Calculated properties

Formula  Space group  System  Method  Remark  ⁷³Ge hyperfine principal value A1 (ordered by increasing magnitude) [MHz]  Principal HFCC A(⁷³Ge), intermediate in magnitude [MHz]  Largest-magnitude principal value of the ⁷³Ge hyperfine tensor [MHz]
zinc blende SiGe  -  (V_Si–C_Si) defect complex, an ordered alloy, charge -1, spin 1/2, about Cs symmetry, nucleus: Ge with 3 Si at 2.41 to 2.44 Å, with the most spin, mean of 2 alike  hybrid DFT (HSE06)  the ground state is unsure; may be spin-contaminated; the isotropic part lacks core polarization  -144  -145  -185
wurtzite gallium(III) nitride  -  (V_Ga–Ge_Ga) defect complex, charge 0, spin 1, about C1 symmetry, nucleus: Ge with 4 N at 1.79 to 1.91 Å, part of the defect, 5.12 Å from the atom with the most spin  hybrid DFT (HSE06)  the isotropic part lacks core polarization  0.14  0.19  0.22
diamond cubic elemental silicon  Fd-3m  (N_i–Ge_Si) defect complex, charge 0, spin 1/2, about Cs symmetry, nucleus: Ge with 4 Si at 2.41 to 2.49 Å, part of the defect, 3.98 Å from the atom with the most spin  hybrid DFT (HSE06)  the isotropic part lacks core polarization  -0.01  -0.04  0.08
diamond-cubic germanium  -  (V_Ge–B_Ge) defect complex, at the measured lattice, charge 0, spin 1/2, about Cs symmetry, nucleus: Ge with 3 Ge at 2.45 to 2.47 Å, with the most spin  hybrid DFT (HSE06)  sensitive to the k-mesh; rough, as it's sensitive to the k-mesh; the isotropic part lacks core polarization  -159  -159  -218
rutile germanium oxide  -  (V_Ge–F_O) defect complex, charge -2, spin 1/2, about Cs symmetry, nucleus: Ge with 6 O at 1.74 to 1.97 Å, 1.91 Å from the atom with the most spin  hybrid DFT (HSE06)  the isotropic part lacks core polarization  9.82  10.1  11.0
beta-trisilicon tetranitride  P63/m  Ge_Si defect, charge -1, spin 1/2, about Cs symmetry, nucleus: Ge with 4 N at 1.88 to 1.92 Å, part of the defect and with the most spin  hybrid DFT (HSE06)  this charge is never the stable one; the isotropic part lacks core polarization  -615  -619  -647
alpha-quartz silicon dioxide  P3221  (V_O–Ge_Si) defect complex, charge -1, spin 1/2, about C1 symmetry, nucleus: Ge with 3 O at 1.84 to 1.87 Å and 1 Si at 2.62 Å, part of the defect and with the most spin  hybrid DFT (HSE06)  a lower, rearranged state exists; the isotropic part lacks core polarization  -488  -494  -525
monoclinic gallia  -  (V_Ga–Ge_Ga) defect complex, charge 0, spin 1, on the Ga site with 4 O at a mean 1.84 Å and the Ga site with 4 O at a mean 1.84 Å, about C2h symmetry, nucleus: Ge with 6 O at 1.90 to 1.93 Å, part of the defect, 3.72 Å from the atom with the most spin  hybrid DFT (HSE06)  the isotropic part lacks core polarization  0.17  0.33  0.34